Calculated properties

At the GGA-PBE level, the (0001) surface of InGaO3 (R-3) (19.1 Å film) shows a surface energy of 1.01 J/m².
According to DFT-LDA, the neutral In_S defect (site 2 of 3) in In₂Ga₆Se₅S₃ (P3m1) (48-atom cell, from the pure elements) (remark: doubtful: it includes the strain energy of another functional's geometry) has a formation energy of 2.94 eV.
At the WC level, AlGaP₂ (Cm) shows a hole mass (harmonic mean over directions) of 0.268 m_e.
According to GGA-PBE, the (001) surface plane of PdNiSi₂ (P2₁/m) (17.8 Å film) has a surface energy of 1.64 J/m².